First-principles data

Crystal; Space group; Method; Result; observed
Hg3TiMoO2F8; Pc, No. 7; DFT-r2SCAN; mean atomic volume 17.3 Å³ per atom; -
HfNCl; P4/nmm, No. 129; r²SCAN+rVV10; theoretical Eg 2.75 eV; HfNCl (β, R-3m): band gap = 3.5 eV (indirect, approximate)
SnWO4; I41/a; DFT-r2SCAN; magnetic moment per atom 0.00 μB/atom; -
Pd2Pb3; P6_3/mmc, No. 194; DFT-r2SCAN; magnetic moment per atom 0.00 μB/atom; -
alpha-ThSi2-type LaGe2; I41/amd; r²SCAN+rVV10; "signed spin polarisation of the current (majority +, minority −) 0.0 %; rms Fermi velocity 6.74 10⁵ m/s; lowest intraband plasma frequency over all polarization directions 4.05 eV; ρ0λ 18.4 10⁻¹⁶ Ω m²; ρλ figure of merit along the optimum axis 15.7 10⁻¹⁶ Ω m²; ρ0λ along the worst transport axis 20.1 10⁻¹⁶ Ω m²"; -
Y2ThC2Br2; R-3m, No. 166; HSE06+D3; theoretical Eg 0.35 eV; -
Ta2O3Cl4; Pnma; DD-r²SCANH with spin-orbit coupling; theoretical Eg 5.35 eV; -
Ag3IrNb2S6; R-3m, No. 166; r²SCAN+rVV10, averaged at 300 K; average hole effective mass 0.64 mₑ; -
YBr4O(ClO2); Pc, No. 7; DFT-r2SCAN; high-frequency dielectric constant ε∞ 4.09; -
CaCr2Al20; Fd-3m, No. 227; DFT-r2SCAN; theoretical Eg 0.00 eV; -
CuPt-ordered Ga0.5Al0.5As; -; DFT-HSE06; theoretical Eg (direct) 1.63 eV; -
ordered K0.5Na0.5B5C; P4/nmm, No. 129; r²SCAN, of the electrons alone, at long wavelengths; "refraction index 2.373; birefringence 0.083"; -